formula; space group; case; method; remark; result
the reaction Ru(PhEt)* → Ru* + PhEt* on Ru(0001); -; PhEt: ethylbenzene; rev-vdW-DF2; this method puts whole depositions too far uphill; surface reaction energy ΔE, each adsorbate in its own cell -0.38 eV
tetragonal (P42/nmc) ZrO2:Co with Co at a cation-site fraction of 3.12% and compensating V_O at an O-site fraction of 1.56%; -; fully relaxed, single Zr31CoO63 SQS; r²SCAN+rVV10; -; "average volume per cation 33.46 Å^3; total magnetic moment of the cell (spin only, ferromagnetic initialization) 3 μ_B"
single Mo adatom on Ta(110) with Pd in a quarter of its top layer; -; -; transition-state theory on r²SCAN+rVV10; "not checked against measurements; the added element's arrangement is assumed"; "per-path rate constant for hopping in the lowest-barrier direction at 25 °C 1.5e-07 s⁻¹; per-path rate constant for hopping in the lowest-barrier direction at 100 °C 0.0013 s⁻¹; per-path rate constant for hopping in the lowest-barrier direction at 250 °C 40 s⁻¹; per-path rate constant for hopping in the lowest-barrier direction at 400 °C 12000 s⁻¹"
aqueous cleavage of the Ge-O bond of GeH2(GeH3)-OH (a cluster model of germanium) by HF with H3O⁺; -; associative mechanism, 3 additional explicit waters, preformed etchant complex at 1 mol/L; ωB97M-V/C-PCM//B3LYP-D4; "this method missed its lab check; no saddle was found, so a constrained structure stands in for it"; ΔG‡(TS2) with respect to the separated reactants for Ge–O bond scission at 25 °C 28.0 kJ mol⁻¹
non-crystalline InGaZnO4 formed by cooling at 3 kelvin per picosecond; -; "Zn atom (bonded to 4 O; 2.63 Å from the defect) at interstitial H (charge -1; as H on metal; nearest metals Ga at 1.6 Å, In at 2.1 Å, Zn at 2.6 Å, Zn at 3.2 Å and Zn at 3.3 Å)"; HSE06 on r²SCAN geometries; "such values missed their lab check; a learned potential made the glass; usually not the lowest form at this charge; includes a lasting rearrangement of the glass"; C_Q (e²qQ/h) of ⁶⁷Zn -23.7 MHz
electron-induced dipolar dissociation of gaseous SiFBrI into Br⁻ and SiFI⁺; -; -; ωB97M-V//ωB97X-D3(BJ); not checked against measurements; thermochemical threshold E_th(0 K) 8.20 eV
pristine Cu(111); -; "surface Cu atom (bonded to 9 Cu, and to C of the adsorbate; level with the adsorbate-free surface's top heavy atom; one of 3 alike) beside reacted COS (split into CO (on Cu) and S (on Cu)), θ = 1.14 nm⁻²"; r²SCAN on r²SCAN+rVV10 geometries; other products may be lower; "initial-state Bader charge of Cu (no core hole) 0.10 e; atoms-in-molecules (AIM) charge on Cu with the core vacancy present and its charge counted 0.56 e; max–min spread in initial-state Cu 2p3/2 chemical shifts among like atoms 0.34 eV"
a 2-atom Mo cluster on α-cristobalite SiO2(101) with 4.9 Si-CH3 per nm²; -; lowest form found, unreacted with the surface; r²SCAN+rVV10; "this method missed its lab check; rests on an intact structure that is metastable against reacting with the surface"; "binding energy per atom relative to isolated adatoms (positive = bound) 1.29 eV; ΔE for detaching one adatom to infinite separation on the surface 2.59 eV; energy per atom relative to the bulk metal 4.45 eV; E_b/n relative to isolated gas-phase atoms (positive = bound) 1.54 eV"
a shorted capacitor of polar (Pca21) Hf0.5Zr0.5O2 (001) between Mo(110) electrodes; -; 8 cation planes thick, ordered alloy, bcc Mo strained to fit the film, abrupt single-domain model, polarization counted from cubic fluorite, polarized from bottom to top, with one O moved from the film's outermost layer into the electrode at the bottom interface, one per 79 Å², neutral cell; PBEsol with a finer k-mesh on r²SCAN+rVV10 geometries; "not checked against measurements; the moved atom left the layer that it was put in; an unfinished lab check has two electrodes in the wrong order"; energy to transfer that O atom into the electrode 2.21 eV
entrance-channel complex for gas-phase formation of Ta(SiCl2I)I4 from TaI5 and SiCl2 by insertion; -; multiplicity = 1; PW6B95-D3(BJ)//ωB97X-D3(BJ); not checked against measurements; enthalpy relative to the separated reactants at 298 K -68.9 kJ mol⁻¹
the reaction cyclo[C(CC)CHCHCHCHCH]* → cyclo[C(CC)CCHCHCHCH]* + H* on Mo(111); -; -; harmonic transition-state theory on rev-vdW-DF2; this method missed its lab check on barriers; "log10 of the rate constant of the forward reaction in s⁻¹ at 200 °C 7.7; log10 of the rate constant of the forward reaction in s⁻¹ at 300 °C 8.7; log10 of the rate constant of the forward reaction in s⁻¹ at 400 °C 9.4"
H/Si(111) at a coverage of one H on each first-layer Si; -; reaction Si-H* + AlCl3 → Si-AlCl2* + HCl (ligand exchange on a hydrogen-ended surface), cell area 1.15 nm²; rev-vdW-DF2//r²SCAN+rVV10; not checked against measurements; "E_act (adsorbed reactants → TS) 1.46 eV; transition-state energy relative to the separated reactants 0.81 eV; reverse barrier height measured from the adsorbed product state 0.44 eV; overall energy barrier including desorption (largest rise from any state to a subsequent one) 1.49 eV"
TaAl3; I4/mmm; D022 structure, in tension along [110], other stresses relaxed; r2SCAN meta-GGA; -; "ε_trans (⊥ load, ⊥ [001]) at ε_axial = +1% -0.1 %; ε_trans (⊥ load, ⊥ [001]) at ε_axial = +2.5% -0.2 %; ε_trans (⊥ load, ⊥ [001]) at ε_axial = +5% -0.4 %; ε_trans (⊥ load, ⊥ [001]) at ε_axial = +7.5% -0.5 %; ε_trans (⊥ load, ⊥ [001]) at ε_axial = +10% -0.8 %; ε_trans (⊥ load, ⊥ [001]) at ε_axial = +12.5% -0.9 %"
monoclinic gallium(III) oxide; -; V_O, threefold-coordinated O site with two tetrahedral Ga neighbors, +2 charge state, free-carrier scattering neglected, directionally averaged; r²SCAN + T-matrix and Boltzmann transport; "this method missed its lab check on dopants that give free carriers; the defect's scattering is probably a little low; a lower structure may have been missed; this charge state may not be the stable one"; "concentration of defects at which the phonon thermal conductivity at 300 K falls by 10% 2.4e+19 cm⁻³; concentration of defects at which the phonon thermal conductivity at 300 K falls by 50% 4.4e+20 cm⁻³"
gaseous C2F3; -; name: trifluorovinyl radical; CCSD(T)//ωB97X-D3(BJ); -; EA_adiab 2.38 eV
gas-phase reaction Si(nPr)Cl3 + HF → Si(nPr)FCl2 + HCl; -; -; CCSD(T)//PBE0-D3(BJ); -; ΔrH(298 K) -50.3 kJ mol⁻¹
wz-CoO(0001) with 5.7 bridging OH nm⁻², as a model of the native oxide on cobalt; -; "reaction [C2H3O2]* + HfCl4 → Cl* + [C2H3O2]HfCl3* at a full inhibitor layer of acetic acid (bound by AcOH + OH* → C2H3O2* + H2O; 5.7 per nm²), surface cell area 1.40 nm²"; rev-vdW-DF2//r²SCAN+rVV10; "not checked against measurements; in the adsorbed product the ligand only bridges to the surface; this method nearly closes the oxide's gap"; energy change of reaction from isolated reactants to adsorbed products -1.16 eV
gas-phase reaction Ti(NMe2)(OH)3 → Ti(OH)3 + NMe2; -; -; a collision-limit estimate on ωB97M-V//PBE0-D3(BJ); "not checked against measurements; unsure, as CCSD(T) disagrees"; "log10 of the upper limit to the high-pressure-limit rate constant (s⁻¹) at 200 °C -11.5; log10 of the upper limit to the high-pressure-limit rate constant (s⁻¹) at 300 °C -6.2; log10 of the upper limit to the high-pressure-limit rate constant (s⁻¹) at 400 °C -2.4"
gas-phase dissociation Rh(acac)(C2H4)2⁻ → Rh(C2H4)2⁻ + acac; -; acac: acetylacetonato; ωB97M-V//ωB97X-D3(BJ); not checked against measurements; fragmentation energy at 0 K 3.07 eV
monoclinic (P21/c) HfO2 with Y on 12.5% of the cation sites and compensating vacancies on 3.12% of the O sites, with the dopants filling adjacent cation planes in turn, normal to the polar phase's c axis; -; stress-free, Hf28Y4O62 cell; r²SCAN+rVV10; -; "ECN(Y) 6.4; mean bond length around Y 2.261 angstrom; ECN(Hf) 6.5; mean bond length around Hf 2.123 angstrom; ECN(O) 3.4; mean bond length around O 2.136 angstrom"
bare TiN(100); -; "reaction RuO4 → RuO3* + O* at a full inhibitor layer of thiophene (bound by thiophene → C4H3S* + ½ H2; 3.9 per nm²), less one molecule per cell,, 1.78 nm² cell"; r²SCAN+rVV10; "not checked against measurements; its electronic state is in doubt; other bonds change too"; energy change of reaction from isolated reactants to adsorbed products -6.76 eV
Mo(110) (bare) against a-Si3N4 terminated by NH2 at 4.3 per nm² and NH at 4.3 per nm²; -; "initial uptake of tetrakis(dimethylamido)molybdenum after the inhibitor bis(dimethylamino)dimethylsilane (100 Pa; a full layer wherever it stays), precursor pressure at the surface 10 Pa"; transition-state theory on r²SCAN+rVV10 (no better than guessing on published processes); "this method missed its lab check on sticking probabilities; first steps on ideal surfaces, not a film's selectivity; one patch of a glass that a learned potential made; the reference surface relaxed to a lower form; the slab has a lower form; this approach missed its lab check on selectivity; uptake on Mo(110) may be too high"; "log10 of the Mo(110)/Si3N4 uptake rate ratio at 150 °C -16.3; log10 of the Mo(110)/Si3N4 uptake rate ratio at 250 °C -13.6; log10 of the Mo(110)/Si3N4 uptake rate ratio at 350 °C -11.9"
a free-standing (110) film of 8 cation layers cut from polar orthorhombic (Pca21) HfO2; -; polar axis c, with 3 × (O replaced by 2 F) on each face per 36 Å² cell; r²SCAN+rVV10; "not checked against measurements; it may have no barrier to the lower form; only metastable"; "relative change in interlayer spacing from the bulk value for cation layers 1 and 2 (layer 1 at the surface, mean of the two faces) 6.2 %; relative change in interlayer spacing from the bulk value for cation layers 2 and 3 (layer 1 at the surface, mean of the two faces) 2.8 %; relative change in interlayer spacing from the bulk value for cation layers 3 and 4 (layer 1 at the surface, mean of the two faces) -0.2 %; relative change in interlayer spacing from the bulk value for cation layers 4 and 5 (layer 1 at the surface, mean of the two faces) -0.2 %"
first intermediate in the aqueous cleavage of the Si-N bond of Si(NHSiH3)(NH2)2-NH2 (a cluster model of silicon nitride) by acid hydrolysis with H3O⁺; -; "3 further explicit waters, etchant at 1 mol/L, associative path; at this point: adduct"; ωB97M-V/SMD//B3LYP-D4; -; "Wiberg bond index of the Si–N bond to the leaving group 0.46; partial charge on the central Si from IAO population analysis 1.73 e; intrinsic atomic orbital (IAO) charge of the departing nitrogen -0.76 e; bond order (Wiberg) of the new Si–O linkage 0.37"
Al7BN8; No. 8; Mg substituting for B, ordered alloy; HSE06 hybrid DFT; -; "nearest-neighbour Mg–N distance, charge state 0 2.03 angstrom; magnitude of the Mg displacement from its lattice site for defect charge 0 0.19 angstrom; nearest-neighbour Mg–N distance, charge state -1 2.06 angstrom; magnitude of the Mg displacement from its lattice site for defect charge -1 0.10 angstrom"
[Hf(C6H4O2)(OH)3(H2O)]- (solvent: water); -; "octahedral, singlet, ligand bound by 2 phenolic O; ligand, in any protonation state: catecholate"; B3LYP-D4/C-PCM with 12 explicit outer waters; -; "mean bond length from Hf to the ligand's phenolic O 2.164 Å; average Hf–OH bond length 2.043 angstrom; average hafnium–water bond length 2.342 angstrom; number of H-bonds donated to outer-shell waters 5; number of HOH···solute hydrogen bonds from the outer waters 9"
V_O-2H complex in a-InGaZnO with In:Ga:Zn = 4:1:1; -; -; HISS; "a learned potential made the glass; not checked against measurements; in r2SCAN it would probably ionise first at some sites"; site-to-site variation (standard deviation) of the lowest single-step migration energy, H moving among metals at charge 0 0.30 eV
2H-aluminum nitride; -; Ag substituting for Al, q = -2, defect density 1×10²⁰ cm⁻³, without phonon-carrier scattering, orientational average; HSE06 (partly with r²SCAN force constants) + T-matrix and Boltzmann transport; "the same calculation in r2SCAN missed its lab check on dopants that give free carriers; the defect's scattering is probably a little low; from a small supercell, whose images affect the defect strongly"; "relative lowering of the 300 K lattice thermal conductivity 65 %; defect contribution to the thermal resistivity at 300 K 5.5 m K/kW"
pristine Au(111); -; ordered monolayer of the thiol C6HF5S (R-SH → RS* + ½ H2, R = pentafluorophenyl), areal density 3.43 nm⁻², 2-molecule supercell; rev-vdW-DF2; "without the metal adatoms that real thiolates bind; without the herringbone reconstruction"; "number of adsorbate–surface bonds averaged over the molecules 2 per molecule; average S–Au bond length (molecule–surface) 2.50 angstrom"
surface step Rh(CH2CHCH2)(CO)2* + H* → Rh(CO)2* + CH3CHCH2* on the Al/Rh-terminated (110) face of RhAl; -; -; rev-vdW-DF2; "the saddle is only one stage's, and another may be higher; DFT didn't follow the whole path"; "d(Rh–C) at the transition state for the bond being cleaved 2.26 angstrom; transition-state C–H distance for the bond being formed 1.65 angstrom; ν_imag of the transition state (magnitude, slab frozen) 934 cm^-1; net adsorbate charge at the transition state from Bader analysis -1.18 e; ZPE correction to the forward barrier -0.03 eV"
a free-standing (100) film of 6 cation layers cut from polar orthorhombic (Pca21) Hf0.5Zr0.5O2; -; polar axis c, Hf and Zr in alternate planes, 1×2 cell, bare, doped with 1 Si for Hf per 51 Å² cell, dopants in the middle layers; one-shot HSE06 on r²SCAN+rVV10 orbitals and geometries; "not checked against measurements; includes the doped film's leaving its phase"; Si substitution energy referenced to α-cristobalite (taken up) and monoclinic HfO2 (given off) 0.274 eV per Si
chlorine-passivated silicon (001) surface with 2×1 periodicity; -; neutral Sb atom on Si's site, 2.36 nm² supercell; r²SCAN+rVV10; -; "⟨d(Sb–host)⟩ for the bonds of Sb in the top atomic layer 2.66 angstrom; bond length averaged over all bonds from a second-atomic-layer Sb atom to the host lattice 2.59 angstrom; mean length of the Sb atom's bonds to the host (in the third atomic layer (between the dimer rows)) 2.58 Å; mean length of the Sb atom's bonds to the host (in the third atomic layer (under a dimer row)) 2.56 Å; mean length of the Sb atom's bonds to the host (in the fourth atomic layer (between the dimer rows)) 2.58 Å; mean length of the Sb atom's bonds to the host (in the fourth atomic layer (under a dimer row)) 2.54 Å"